DFT results

Formula, Space group, Functional, Result
Mg2Ir5B2P, P4/mbm, r2SCAN, mean Bader charge on magnesium atoms 1.66 e; mean Bader charge on iridium atoms -0.69 e; mean Bader charge on boron atoms 0.09 e; mean Bader charge on phosphorus atoms -0.04 e
C14H13BrN2O2S, P-1, r²SCAN+rVV10, mean Bader charge on carbon atoms 0.01 e; mean Bader charge on hydrogen atoms 0.10 e; mean Bader charge on oxygen atoms -1.38 e; mean Bader charge on nitrogen atoms -0.88 e; mean Bader charge on sulfur atoms 3.15 e; mean Bader charge on bromine atoms -0.09 e
trigonal CsMoO8S2, #147, r²SCAN+U, mean Bader charge on cesium atoms 0.93 e; mean Bader charge on molybdenum atoms 2.15 e; mean Bader charge on sulfur atoms 4.10 e; mean Bader charge on oxygen atoms -1.41 e
monoclinic MnO6Tb2Zn, #14, r²SCAN+U, mean Bader charge on terbium atoms 2.20 e; mean Bader charge on zinc atoms 1.37 e; mean Bader charge on manganese atoms 1.98 e; mean Bader charge on oxygen atoms -1.29 e
triclinic K2MgO10Si4, #2, r2SCAN, mean Bader charge on potassium atoms 0.88 e; mean Bader charge on magnesium atoms 1.77 e; mean Bader charge on silicon atoms 3.33 e; mean Bader charge on oxygen atoms -1.69 e
tetragonal Fe3Ti2V, #123, r2SCAN, mean Bader charge on titanium atoms 1.21 e; mean Bader charge on vanadium atoms 0.80 e; mean Bader charge on iron atoms -1.07 e
hexagonal MoN2 (molybdenum dinitride), #194, r2SCAN, mean Bader charge on molybdenum atoms 1.70 e; mean Bader charge on nitrogen atoms -0.85 e
tetragonal Mg2Rh5Si2Zn, #127, r2SCAN, mean Bader charge on magnesium atoms 1.64 e; mean Bader charge on rhodium atoms -1.14 e; mean Bader charge on zinc atoms 0.33 e; mean Bader charge on silicon atoms 1.04 e
rhombohedral NP3Sc8Se3, #166, r2SCAN, mean Bader charge on scandium atoms 1.60 e; mean Bader charge on phosphorus atoms -2.05 e; mean Bader charge on nitrogen atoms -2.06 e; mean Bader charge on selenium atoms -1.54 e
Ag6InGa12, R-3m, r2SCAN, mean Bader charge on silver atoms -0.29 e; mean Bader charge on indium atoms 0.04 e; mean Bader charge on gallium atoms 0.14 e
monoclinic As4Ba2Mg2U, #12, r²SCAN+rVV10, mean Bader charge on barium atoms 1.35 e; mean Bader charge on uranium atoms 1.68 e; mean Bader charge on magnesium atoms 1.58 e; mean Bader charge on arsenic atoms -1.88 e
monoclinic Li2Nb4O11, #15, r2SCAN, mean Bader charge on lithium atoms 0.92 e; mean Bader charge on niobium atoms 2.91 e; mean Bader charge on oxygen atoms -1.23 e
Tl3U2NpS6, C2/m, r²SCAN+rVV10, mean Bader charge on thallium atoms 0.59 e; mean Bader charge on uranium atoms 1.92 e; mean Bader charge on neptunium atoms 1.82 e; mean Bader charge on sulfur atoms -1.24 e
hexagonal CuTeTl, #187, r²SCAN+rVV10, mean Bader charge on thallium atoms 0.44 e; mean Bader charge on copper atoms 0.14 e; mean Bader charge on tellurium atoms -0.58 e
tetragonal CrRhTa2, #123, r2SCAN, mean Bader charge on tantalum atoms 0.75 e; mean Bader charge on chromium atoms -0.22 e; mean Bader charge on rhodium atoms -1.29 e
orthorhombic CaMgO2 (calcium magnesium dioxide), #62, r2SCAN, mean Bader charge on calcium atoms 1.54 e; mean Bader charge on magnesium atoms 1.72 e; mean Bader charge on oxygen atoms -1.63 e
L21 InNi2U, -, r2SCAN, mean Bader charge on uranium atoms 1.27 e; mean Bader charge on nickel atoms -0.66 e; mean Bader charge on indium atoms 0.04 e
cubic In2La6NO, #225, r²SCAN+rVV10, mean Bader charge on lanthanum atoms 1.18 e; mean Bader charge on indium atoms -1.87 e; mean Bader charge on oxygen atoms -1.48 e; mean Bader charge on nitrogen atoms -1.87 e
Pr3Ru2Ge2, Pbcm, r2SCAN, mean Bader charge on praseodymium atoms 1.34 e; mean Bader charge on ruthenium atoms -1.08 e; mean Bader charge on germanium atoms -0.92 e
monoclinic Sn2P2Se6 (tin hexaselenohypodiphosphate), #14, r²SCAN+rVV10, mean Bader charge on tin atoms 1.00 e; mean Bader charge on phosphorus atoms 0.41 e; mean Bader charge on selenium atoms -0.47 e
Na5PaS5, C2/m, r2SCAN, mean Bader charge on sodium atoms 0.86 e; mean Bader charge on protactinium atoms 2.38 e; mean Bader charge on sulfur atoms -1.33 e
monoclinic C14H14CoO7, #15, r²SCAN+rVV10, mean Bader charge on cobalt atoms 1.43 e; mean Bader charge on hydrogen atoms 0.32 e; mean Bader charge on carbon atoms 0.22 e; mean Bader charge on oxygen atoms -1.28 e
tetragonal Ge4Pt3Y2Zn, #115, r2SCAN, mean Bader charge on yttrium atoms 1.80 e; mean Bader charge on platinum atoms -1.37 e; mean Bader charge on zinc atoms 0.25 e; mean Bader charge on germanium atoms 0.06 e
orthorhombic Mo3Ti, #71, r2SCAN, mean Bader charge on titanium atoms 1.19 e; mean Bader charge on molybdenum atoms -0.40 e
monoclinic Ag4Al3Zn2, #12, r2SCAN, mean Bader charge on silver atoms -0.79 e; mean Bader charge on zinc atoms 0.03 e; mean Bader charge on aluminum atoms 1.04 e
orthorhombic F10V3, #51, r²SCAN+U, mean Bader charge on vanadium atoms 2.27 e; mean Bader charge on fluorine atoms -0.68 e
triclinic C6H6N4O2, #2, r²SCAN+rVV10, mean Bader charge on carbon atoms 0.91 e; mean Bader charge on hydrogen atoms 0.37 e; mean Bader charge on oxygen atoms -1.25 e; mean Bader charge on nitrogen atoms -1.30 e
monoclinic Ni2Pt2Rh5, #12, r2SCAN, mean Bader charge on nickel atoms 0.34 e; mean Bader charge on rhodium atoms 0.02 e; mean Bader charge on platinum atoms -0.39 e
Cd2As3I, C2/c, r²SCAN+rVV10, mean Bader charge on cadmium atoms 0.63 e; mean Bader charge on arsenic atoms -0.24 e; mean Bader charge on iodine atoms -0.54 e
K2Ag2US4, C2/m, r2SCAN, mean Bader charge on potassium atoms 0.83 e; mean Bader charge on silver atoms 0.31 e; mean Bader charge on uranium atoms 2.10 e; mean Bader charge on sulfur atoms -1.09 e
tetragonal Ga2MgRh4Y, #123, r2SCAN, mean Bader charge on yttrium atoms 1.61 e; mean Bader charge on magnesium atoms 1.60 e; mean Bader charge on rhodium atoms -0.97 e; mean Bader charge on gallium atoms 0.33 e
cubic CoRuSiV, #216, r2SCAN, mean Bader charge on vanadium atoms 1.14 e; mean Bader charge on cobalt atoms -0.16 e; mean Bader charge on ruthenium atoms -1.11 e; mean Bader charge on silicon atoms 0.13 e